an As vacancy near the interface of Al2O3 on cation-terminated In0.5Ga0.5As(001), 1.9 Å into the In0.5Ga0.5As from interface 2, the lower cation-terminated (001) face of In0.5Ga0.5As against Al2O3, at a site bonded to 2 Ga + 2 In by hybrid DFT (HSE06) (remark: one site in one model; one charge is only metastable; includes a wider rearrangement of the stack; this method missed its lab check) -> thermodynamic charge transition level ε(-1/-2) referenced to the In0.5Ga0.5As valence band maximum 1.68 eV, Ec − E(-1/-2), In0.5Ga0.5As -1.16 eV, (-1/-2) charge transition level above the VBM of amorphous Al2O3 3.60 eV, EC − Et (-1/-2, a-Al2O3) 1.84 eV